According to transition-state theory on r²SCAN+rVV10, the reaction Nb-O + CH3OH → Nb-OCH3 + H-O of one molecule with one Nb-O bond in amorphous Nb2O5 (at one 2.05 Å bond picked for a low transition state, with the attacked Nb bonded to 6 O, and the leaving O to 2 Nb at an angle of 135° to the bond) (remark: not checked against measurements; a learned potential made the glass; the attacked bond doesn't fully break; no tunnelling or back reaction) has a log₁₀(k_0/s⁻¹) at 25 °C, with the zero-point term absorbed into the prefactor k_0 of 14.7, a log₁₀(k_0/s⁻¹) at 400 °C, with the zero-point term absorbed into the prefactor k_0 of 13.7 and a log₁₀(k_0/s⁻¹) at 900 °C, with the zero-point term absorbed into the prefactor k_0 of 13.3. At the transition-state theory on r²SCAN+rVV10 level, the reaction Si-H + H2S → Si-SH + H2 of one molecule with one Si-H bond in a-SiC:H (42 at.% H, Si40C44H60) (one representative scissile bond of 1.49 Å, first coordination shells: 2 H and 2 C around the attacked Si, 1 Si around the leaving H) (remark: not checked against measurements; the glass is a bond-switching model; no tunnelling or back reaction) shows a log₁₀(k_0/s⁻¹) at 900 °C, with the zero-point term absorbed into the prefactor k_0 of 12.7. At the transition-state theory on r²SCAN+rVV10 level, the reaction C=C + NH3 → C(NH2)-CH of one molecule with one C=C bond in hydrogenated a-C containing 36 atom % H (C96H54 supercell) (at one 1.35 Å bond picked as typical, with the attacked C bonded to 3 C, and the double bond's other C to 1 H and 2 C at angles of 120° and 124° to the bond) (remark: not checked against measurements; the glass is a bond-switching model; no tunnelling or back reaction) shows a log₁₀(k_0/s⁻¹) at 25 °C, with the zero-point term absorbed into the prefactor k_0 of 10.2, a decadic logarithm of the rate coefficient in s⁻¹ for a molecule in the site neighbouring the bond at 400 °C of -19.0, a log₁₀ of the pseudo-first-order rate constant per bond in s⁻¹, in equilibrium with gas at 1 bar and 400 °C of -21.2, a log₁₀(k_0/s⁻¹) at 400 °C, with the zero-point term absorbed into the prefactor k_0 of 9.7, a decadic logarithm of the rate coefficient in s⁻¹ for a molecule in the site neighbouring the bond at 900 °C of -7.0 and a log₁₀ of the pseudo-first-order rate constant per bond in s⁻¹, in equilibrium with gas at 1 bar and 900 °C of -10.2. According to transition-state theory on r²SCAN+rVV10, the reaction Si-O + H2 → Si-H + H-O of one molecule with one Si-O bond in amorphous La2Si2O7 (at one 1.63 Å bond picked as typical, with the attacked Si bonded to 4 O, and the leaving O to 1 Si and 2 La at angles of 103° and 134° to the bond) (remark: not checked against measurements; a learned potential made the glass; other bonds change too; the highest of 2 saddles; includes the molecule's move from another atom, where it may react more easily; no tunnelling or back reaction) has a log₁₀(k_0/s⁻¹) at 25 °C, with the zero-point term absorbed into the prefactor k_0 of 12.7, a log₁₀(k_0/s⁻¹) at 400 °C, with the zero-point term absorbed into the prefactor k_0 of 12.7 and a log₁₀(k_0/s⁻¹) at 900 °C, with the zero-point term absorbed into the prefactor k_0 of 12.6. At the transition-state theory on r²SCAN+rVV10 level, the reaction Si-O + H2S → Si-SH + H-O of one molecule with one Si-O bond in fluorosilicate glass (SiOF) with 7 atomic percent fluorine (model composition Si36F8O68) (at one 1.59 Å bond picked as typical, with the attacked Si bonded to 1 F and 3 O, and the leaving O to 2 Si at an angle of 153° to the bond) (remark: not checked against measurements; the glass is a bond-switching model; rough, as the saddle's unstable mode wasn't resolved; the attacked bond doesn't fully break; no tunnelling or back reaction) shows a log₁₀(k_0/s⁻¹) at 25 °C, with the zero-point term absorbed into the prefactor k_0 of 11.7, a decadic logarithm of the rate coefficient in s⁻¹ for a molecule in the site neighbouring the bond at 400 °C of -6.0, a log₁₀ of the pseudo-first-order rate constant per bond in s⁻¹, in equilibrium with gas at 1 bar and 400 °C of -11.5, a log₁₀(k_0/s⁻¹) at 400 °C, with the zero-point term absorbed into the prefactor k_0 of 11.6, a decadic logarithm of the rate coefficient in s⁻¹ for a molecule in the site neighbouring the bond at 900 °C of 1.4 and a log₁₀ of the pseudo-first-order rate constant per bond in s⁻¹, in equilibrium with gas at 1 bar and 900 °C of -4.5. According to transition-state theory on r²SCAN+rVV10, the reaction In-O + NH3 → In-NH2 + H-O of one molecule with one In-O bond in InGaZnO4 in the amorphous state (reaction at one typical 2.19 Å bond, where the attacked In has 6 O ligands and the departing O binds 4 In at 108°, 112° and 139° to that bond) (remark: not checked against measurements; a learned potential made the glass; the attacked bond doesn't fully break; no tunnelling or back reaction) has a log₁₀(k_0/s⁻¹) at 25 °C, with the zero-point term absorbed into the prefactor k_0 of 15.0, a log₁₀(k_0/s⁻¹) at 400 °C, with the zero-point term absorbed into the prefactor k_0 of 13.9 and a log₁₀(k_0/s⁻¹) at 900 °C, with the zero-point term absorbed into the prefactor k_0 of 13.5. At the transition-state theory on r²SCAN+rVV10 level, the reaction Ge-Se + HF → Ge-F + H-Se of one molecule with one Ge-Se bond in GeSe2 in the amorphous state (site selected as typical, Ge–Se distance 2.37 Å, first shell of 4 Se for the attacked Ge and 2 Ge for the leaving Se, Ge–Se–Ge = 98°) (remark: not checked against measurements; a learned potential made the glass; the highest of 2 saddles; no tunnelling or back reaction) shows a log₁₀(k_0/s⁻¹) at 900 °C, with the zero-point term absorbed into the prefactor k_0 of 12.7. At the transition-state theory on r²SCAN+rVV10 level, the reaction Si-H + H2 → Si-H + H2 of one molecule with one Si-H bond in Si-rich a-SiN:H with 13 at.% H (Si52N56H16 model) (at one 1.49 Å bond picked for a low transition state, with the attacked Si bonded to 1 H, 2 N and 1 Si, and the leaving H to 1 Si) (remark: not checked against measurements; the glass is a bond-switching model; other bonds change too; no tunnelling or back reaction) shows a log₁₀(k_0/s⁻¹) at 900 °C, with the zero-point term absorbed into the prefactor k_0 of 9.9. At the transition-state theory on r²SCAN+rVV10 level, the reaction Si-C + H2S → Si-SH + H-C of one molecule with one Si-C bond in organosilicate glass (SiCOH) with 25% of its bridges as Si-CH2-Si (Si32C16O48H32 model) (attack at the Si of one SiO2C2 unit, 1.85 Å bond picked for low saddle-point energy, leaving C attached to 2 H and 2 Si at 106°, 111° and 114° to this bond) (remark: not checked against measurements; the glass is a bond-switching model; no tunnelling or back reaction) shows a log₁₀(k_0/s⁻¹) at 25 °C, with the zero-point term absorbed into the prefactor k_0 of 12.7, a decadic logarithm of the rate coefficient in s⁻¹ for a molecule in the site neighbouring the bond at 400 °C of -5.5, a log₁₀ of the pseudo-first-order rate constant per bond in s⁻¹, in equilibrium with gas at 1 bar and 400 °C of -8.3, a log₁₀(k_0/s⁻¹) at 400 °C, with the zero-point term absorbed into the prefactor k_0 of 12.2, a decadic logarithm of the rate coefficient in s⁻¹ for a molecule in the site neighbouring the bond at 900 °C of 1.9 and a log₁₀ of the pseudo-first-order rate constant per bond in s⁻¹, in equilibrium with gas at 1 bar and 900 °C of -2.3. At the transition-state theory on r²SCAN+rVV10 level, the reaction Zr-O + NH3 → Zr-NH2 + H-O of one molecule with one Zr-O bond in amorphous Zr2Al2O7 (at one 2.02 Å bond picked as typical, with the attacked Zr bonded to 7 O, and the leaving O to 1 Al and 2 Zr at angles of 106° and 121° to the bond) (remark: not checked against measurements; a learned potential made the glass; other bonds change too; includes the molecule's move from another atom, where it may react more easily; the attacked bond doesn't fully break; no tunnelling or back reaction) shows a log₁₀(k_0/s⁻¹) at 25 °C, with the zero-point term absorbed into the prefactor k_0 of 15.0, a log₁₀(k_0/s⁻¹) at 400 °C, with the zero-point term absorbed into the prefactor k_0 of 14.0 and a log₁₀(k_0/s⁻¹) at 900 °C, with the zero-point term absorbed into the prefactor k_0 of 13.7. At the transition-state theory on r²SCAN+rVV10 level, the reaction Si-O + HCl → Si-Cl + H-O of one molecule with one Si-O bond in low-density SiO2 glass (one bond selected for low E_TS, r = 1.62 Å, CN(attacked Si) = 4 O, CN(leaving O) = 2 Si, θ(Si–O–Si) = 129°) (remark: not checked against measurements; the glass is a bond-switching model; the attacked bond doesn't fully break; no tunnelling or back reaction) shows a log₁₀(k_0/s⁻¹) at 25 °C, with the zero-point term absorbed into the prefactor k_0 of 12.3, a decadic logarithm of the rate coefficient in s⁻¹ for a molecule in the site neighbouring the bond at 400 °C of 4.7, a log₁₀ of the pseudo-first-order rate constant per bond in s⁻¹, in equilibrium with gas at 1 bar and 400 °C of 0.8, a log₁₀(k_0/s⁻¹) at 400 °C, with the zero-point term absorbed into the prefactor k_0 of 11.8, a decadic logarithm of the rate coefficient in s⁻¹ for a molecule in the site neighbouring the bond at 900 °C of 7.5 and a log₁₀ of the pseudo-first-order rate constant per bond in s⁻¹, in equilibrium with gas at 1 bar and 900 °C of 2.9. According to transition-state theory on r²SCAN+rVV10, the reaction Si-C + HCl → Si-Cl + H-C of one molecule with one Si-C bond in Si40O40N18C10H14 model of amorphous SiOCN with 11 at.% hydrogen (2.03 Å Si–C bond, the one site taken for a low TS, attacked Si neighbours 1 O, 1 N and 2 C, leaving C neighbours 4 Si, 99°, 115° and 116° to the bond) (remark: not checked against measurements; the glass is a bond-switching model; the highest of 2 saddles; no tunnelling or back reaction) has a log₁₀(k_0/s⁻¹) at 25 °C, with the zero-point term absorbed into the prefactor k_0 of 13.1, a decadic logarithm of the rate coefficient in s⁻¹ for a molecule in the site neighbouring the bond at 400 °C of 1.9, a log₁₀ of the pseudo-first-order rate constant per bond in s⁻¹, in equilibrium with gas at 1 bar and 400 °C of -0.8, a log₁₀(k_0/s⁻¹) at 400 °C, with the zero-point term absorbed into the prefactor k_0 of 12.4, a decadic logarithm of the rate coefficient in s⁻¹ for a molecule in the site neighbouring the bond at 900 °C of 6.2 and a log₁₀ of the pseudo-first-order rate constant per bond in s⁻¹, in equilibrium with gas at 1 bar and 900 °C of 2.1. At the transition-state theory on r²SCAN+rVV10 level, the reaction Si-O + H2S → Si-SH + H-O of one molecule with one Si-O bond in borophosphosilicate glass with three B and two P to 14 Si (modelled as Si28B6P4O75) (at one 1.6 Å bond picked for a low product, with the attacked Si bonded to 4 O, and the leaving O to 1 B and 1 Si at an angle of 140° to the bond) (remark: not checked against measurements; the glass is a bond-switching model; no tunnelling or back reaction) shows a log₁₀(k_0/s⁻¹) at 900 °C, with the zero-point term absorbed into the prefactor k_0 of 11.9. According to transition-state theory on r²SCAN+rVV10, the reaction La-O + NH3 → La-NH2 + H-O of one molecule with one La-O bond in La2O3 in the amorphous state (reaction at one typical 2.36 Å bond, where the attacked La has 6 O ligands and the departing O binds 4 La at 100°, 120° and 133° to that bond) (remark: not checked against measurements; a learned potential made the glass; other bonds change too; includes the molecule's move from another atom, where it may react more easily; the attacked bond doesn't fully break; a higher saddle may lie on the way; no tunnelling or back reaction) has a log₁₀(k_0/s⁻¹) at 25 °C, with the zero-point term absorbed into the prefactor k_0 of 15.0, a log₁₀(k_0/s⁻¹) at 400 °C, with the zero-point term absorbed into the prefactor k_0 of 13.9 and a log₁₀(k_0/s⁻¹) at 900 °C, with the zero-point term absorbed into the prefactor k_0 of 13.6. At the transition-state theory on r²SCAN+rVV10 level, the reaction Ti-O + H2 → Ti-H + H-O of one molecule with one Ti-O bond in SrTiO3 in the amorphous state (at one 1.8 Å bond picked as typical, with the attacked Ti bonded to 4 O, and the leaving O to 1 Ti and 4 Sr at angles of 83°, 86°, 106° and 120° to the bond) (remark: not checked against measurements; a learned potential made the glass; other bonds change too; reducing the cations instead may be far more favourable; the attacked bond doesn't fully break; no tunnelling or back reaction) shows a log₁₀(k_0/s⁻¹) at 25 °C, with the zero-point term absorbed into the prefactor k_0 of 12.6, a log₁₀(k_0/s⁻¹) at 400 °C, with the zero-point term absorbed into the prefactor k_0 of 12.2 and a log₁₀(k_0/s⁻¹) at 900 °C, with the zero-point term absorbed into the prefactor k_0 of 12.0. At the transition-state theory on r²SCAN+rVV10 level, the reaction Si-O + H2S → Si-SH + H-O of one molecule with one Si-O bond in amorphous SiO2 with one OH group to six Si (modelled as Si36O75H6) (at one 1.61 Å bond picked as typical, with the attacked Si bonded to 4 O, and the leaving O to 2 Si at an angle of 150° to the bond) (remark: not checked against measurements; the glass is a bond-switching model; no tunnelling or back reaction) shows a log₁₀(k_0/s⁻¹) at 900 °C, with the zero-point term absorbed into the prefactor k_0 of 10.6. According to transition-state theory on r²SCAN+rVV10, the reaction As-As + HCl → As-Cl + H-As of one molecule with one As-As bond in amorphous As2Se3 (at one 2.52 Å bond picked as typical, with the attacked As bonded to 2 Se and 1 As, and the leaving As to 2 Se and 1 As at angles of 93° and 106° to the bond) (remark: not checked against measurements; a learned potential made the glass; other bonds change too; the highest of 4 saddles; rough, as the saddle's unstable mode wasn't resolved; no tunnelling or back reaction) has a log₁₀(k_0/s⁻¹) at 25 °C, with the zero-point term absorbed into the prefactor k_0 of 12.9, a decadic logarithm of the rate coefficient in s⁻¹ for a molecule in the site neighbouring the bond at 400 °C of -0.4, a log₁₀ of the pseudo-first-order rate constant per bond in s⁻¹, in equilibrium with gas at 1 bar and 400 °C of -5.6, a log₁₀(k_0/s⁻¹) at 400 °C, with the zero-point term absorbed into the prefactor k_0 of 12.6, a decadic logarithm of the rate coefficient in s⁻¹ for a molecule in the site neighbouring the bond at 900 °C of 5.0 and a log₁₀ of the pseudo-first-order rate constant per bond in s⁻¹, in equilibrium with gas at 1 bar and 900 °C of -0.7. According to transition-state theory on r²SCAN+rVV10, the reaction Ti-O + NH3 → Ti-NH2 + H-O of one molecule with one Ti-O bond in TiSi2O6 in the amorphous state (one 1.82 Å bond chosen for a low-energy saddle point, first coordination shell 6 O around the attacked Ti and 1 Si + 1 Ti around the leaving O, whose bond angle is 140°) (remark: not checked against measurements; a learned potential made the glass; other bonds change too; includes the molecule's move from another atom, where it may react more easily; the attacked bond doesn't fully break; no tunnelling or back reaction) has a log₁₀(k_0/s⁻¹) at 25 °C, with the zero-point term absorbed into the prefactor k_0 of 14.2, a log₁₀(k_0/s⁻¹) at 400 °C, with the zero-point term absorbed into the prefactor k_0 of 13.1 and a log₁₀(k_0/s⁻¹) at 900 °C, with the zero-point term absorbed into the prefactor k_0 of 12.8. At the transition-state theory on r²SCAN+rVV10 level, the reaction Si-O + H2 → Si-H + H-O of one molecule with one Si-O bond in amorphous SiOₓ with x = 1.75 (modelled as Si40O70) (at one 1.61 Å bond picked as typical, with the attacked Si bonded to 4 O, and the leaving O to 2 Si at an angle of 123° to the bond) (remark: not checked against measurements; the glass is a bond-switching model; the highest of 2 saddles; no tunnelling or back reaction) shows a log₁₀(k_0/s⁻¹) at 25 °C, with the zero-point term absorbed into the prefactor k_0 of 9.4, a decadic logarithm of the rate coefficient in s⁻¹ for a molecule in the site neighbouring the bond at 400 °C of -11.7, a log₁₀ of the pseudo-first-order rate constant per bond in s⁻¹, in equilibrium with gas at 1 bar and 400 °C of -14.5, a log₁₀(k_0/s⁻¹) at 400 °C, with the zero-point term absorbed into the prefactor k_0 of 9.5, a decadic logarithm of the rate coefficient in s⁻¹ for a molecule in the site neighbouring the bond at 900 °C of -2.8 and a log₁₀ of the pseudo-first-order rate constant per bond in s⁻¹, in equilibrium with gas at 1 bar and 900 °C of -5.6. According to transition-state theory on r²SCAN+rVV10, the reaction Ga-O + H2 → Ga-H + H-O of one molecule with one Ga-O bond in Ga2O3 in the amorphous state (one typical bond, r = 1.87 Å, θ(Ga–O–Ga) = 111°/121° to it, nearest neighbors of attacked Ga: 4 O, of leaving O: 3 Ga) (remark: not checked against measurements; a learned potential made the glass; other bonds change too; reducing the cations instead may be far more favourable; rough, as the saddle's unstable mode wasn't resolved; no tunnelling or back reaction) has a log₁₀(k_0/s⁻¹) at 25 °C, with the zero-point term absorbed into the prefactor k_0 of 13.5, a log₁₀(k_0/s⁻¹) at 400 °C, with the zero-point term absorbed into the prefactor k_0 of 13.2 and a log₁₀(k_0/s⁻¹) at 900 °C, with the zero-point term absorbed into the prefactor k_0 of 13.0.